Simulation summary

A-lanthanum oxide, +5.4% shear strain between [11-20] and [1-100]
functional: r2SCAN meta-GGA
total energy per atom referenced to zero strain: 6.398 meV atom⁻¹
τ: 2.316 GPa

CaVO2H in P4/mmm, no. 123
functional: r2SCAN meta-GGA
V/N: 10.5 Å³ per atom

potassium hexachlorocadmate in R-3c, no. 167, +3% biaxial strain in the (0001) plane, other dimensions held
functional: HSE06 hybrid DFT
⟨d_NN⟩: 2.884 angstrom
shortest center-to-vertex distance in the Cd coordination polyhedron: 2.670 angstrom
maximum first-shell Cd–neighbour separation r_max: 2.670 angstrom

BeCu2PbTe4 in I-4, no. 82
functional: DFT (PBEsol)
V/N: 27.1 Å³ per atom

AuAgCl6 in P312, no. 149, +2.25% biaxial strain in the (0001) plane
functional: HSE06 hybrid DFT
strain along the (0001) plane normal: -1.514 %

Ca4AsS2Cl in I4/mmm, no. 139
functional: TPSSh
theoretical bandgap: 2.08 eV

Cd2SnZnO4 in Imm2
functional: DFT (PBEsol)
V/N: 16.1 Å³ per atom

LiCd2AlTe4 in I-42m, no. 121
functional: DFT (PBEsol)
V/N: 31.8 Å³ per atom

TiNbMoCo in Imm2
functional: PET-OMat-S (machine-learned potential)
remark: without LO-TO splitting
highest optical phonon frequency at Γ: 267 1/cm

Pt2In in P63/mmc, no. 194, +2% biaxial strain in the (0001) plane, other dimensions held
functional: TPSS
density of states within about 0.2 eV of the Fermi energy: 0.352 states/eV per atom

In2GaAlP4 in R3m, +1.6% biaxial strain in the (0001) plane
functional: r2SCAN meta-GGA
unit-cell edge length a: 4.078 angstrom
lattice parameter c: 39.21 angstrom
mass per unit volume: 3.972 g cm⁻³
⟨d_NN⟩: 2.437 angstrom
shortest center-to-vertex distance in the Al coordination polyhedron: 2.355 angstrom
maximum first-shell Al–neighbour separation r_max: 2.456 angstrom

Cs2NaGaBr6 in Fm-3m, no. 225, on the lattice of Cs2NaInBr6
functional: DFT (PBEsol)
⟨d_NN⟩: 2.873 angstrom
mean bond length between the Ga site and its 6 nearest neighbours: 2.557 angstrom

NiAg4Al5 in P3m1, no. 156
functional: PBEsol+DMFT
largest paramagnetic-state d-shell local moment at long times: 0.037 μB
instantaneous d-shell moment (maximum over sites): 0.928 μB
quasiparticle mass enhancement 1/Z: 1.038

Hf2ZrCo3 in P4/mmm, no. 123
functional: N12
theoretical bandgap: 0.00 eV

L12 FePd3, at 2.5 GPa
functional: r2SCAN-L
V/N: 14.4 Å³ per atom

Mg3SnZn3O7 in R3m
functional: r2SCAN meta-GGA
mass per unit volume: 4.724 g cm⁻³
⟨d_NN⟩: 1.993 angstrom
unit-cell edge length a: 3.234 angstrom
lattice parameter c: 58.17 angstrom
mean bond length between the Sn site and its 4 nearest neighbours: 2.302 angstrom

FePtAl in P63/mmc, no. 194
functional: DFT-LDA
net magnetic moment μ: 0.85 μB/atom

La4AgAuPb4 in Cm, no. 8
functional: r2SCAN meta-GGA
density of states within about 0.2 eV of the Fermi energy: 0.714 states/eV per atom

carbon dioxide in Pnma, no. 62, started as Pna21
functional: HSE06+D3
remark: doubtful: two programs disagree under rVV10
unit-cell edge length a: 9.155 angstrom

HfZrIr2Co2Pb2 in P-4m2
functional: HSE06 hybrid DFT
remark: doubtful: it relaxed to a cell whose proportions differ from the given one's by over 8%
largest local magnetic moment (spin contribution): 1.877 μB

BaIn3 in Pm-3m, no. 221
functional: WC
Poisson's ratio (Hill): 0.243
longitudinal sound velocity v_l (polycrystalline): 3.035 km/s
transverse elastic wave velocity in the polycrystal: 1.769 km/s
Θ_D (elastic): 187.7 K

chlorine in Cmce, no. 64, +0.75% uniaxial strain along [100]
functional: r2SCAN+D3(BJ)
orientationally averaged effective hole mass (harmonic average): 3.654 mₑ

TiVGe in I4/mmm, no. 139
functional: DFT-LDA
V/N: 14.3 Å³ per atom

InGa6As7 in R3m, no. 160, -1.6% biaxial strain in the (0001) plane
functional: HSE06 hybrid DFT
unit-cell edge length a: 3.989 angstrom
lattice parameter c: 70.13 angstrom
mass per unit volume: 5.451 g cm⁻³
⟨d_NN⟩: 2.453 angstrom
shortest center-to-vertex distance in the As coordination polyhedron: 2.441 angstrom
maximum first-shell As–neighbour separation r_max: 2.627 angstrom

ZrCuAl in Imma, no. 74, +1.5% uniaxial strain along [010]
functional: DFT-LDA
density of states within about 0.2 eV of the Fermi energy: 1.153 states/eV per atom

Mn3Cd11 in C2/m
functional: SevenNet-l3i5 (machine-learned potential)
remark: without LO-TO splitting
highest optical phonon frequency at Γ: 131 1/cm

EuRuAs in P4/nmm, no. 129
functional: rVV10
lowest zone-centre optic mode frequency (negative when imaginary): 88.52 1/cm

WCo3Al2 in P4/mmm, no. 123
functional: MACE-MPA-0 (machine-learned potential)
elastic modulus C44: 142.1 GPa
Poisson's ratio (Hill): 0.281
longitudinal sound velocity v_l (polycrystalline): 6.374 km/s
transverse elastic wave velocity in the polycrystal: 3.515 km/s
Θ_D (elastic): 508.7 K

COSe in R3m, on the lattice of COS
functional: HSE06+D3
theoretical bandgap: 5.08 eV

Nb6W5Ni in Immm, no. 71
functional: SevenNet-0 (machine-learned potential)
K_0: 240 GPa

rutile NiF2 in P42/mnm
functional: HSEsol
theoretical lowest direct bandgap: 5.713 eV
largest local magnetic moment (spin contribution): 1.776 μB
observed: band gap = 9.0 eV, ordered moment = 2 μB (tetragonal, for Ni, 23 K)

Nb5C4N in R-3m, no. 166
functional: MACE-MPA-0 (machine-learned potential)
isotropic shear modulus μ (Hill approximation): 137.3 GPa
Hill-averaged Young's modulus: 360.8 GPa
elastic modulus C11: 522.6 GPa
elastic modulus C12: 218.6 GPa
elastic modulus C13: 247.2 GPa
elastic modulus C33: 447.4 GPa